DFT results

Task: estimate the PBEsol result for orthorhombic ZrTiSrBaO6 (space group Pmmm).
Answer: mean Sr–neighbor distance (12 nearest neighbors) 2.854 Å

Q: What does PBE give for orthorhombic Ti2SrBaO6 (space group Imm2)?
A: The mean Sr–neighbor distance (12 nearest neighbors) is 2.842 Å.